Simulation summary

amorphous InGaZnO4 of low density (5.24 g/cm³), O atom (bonded to 1 In, 1 Ga and 1 Zn; 3.79 Å from the defect) at interstitial H (charge +1; as a hydroxyl; nearest metals Ga at 2.4 Å, Zn at 2.5 Å, Ga at 2.7 Å, Ga at 3.4 Å and Zn at 3.5 Å) | DFT-r2SCAN (remark: not checked against measurements; a learned potential made the glass; without the cell's charged background, about 0.2 eV higher per unit of positive charge; with the core hole its sign may differ) | initial-state O 1s binding-energy shift (relative to its element's mean in the defect-free film) 0.35 eV | initial-state O 1s binding-energy shift (relative to the same atom without the defect) -0.12 eV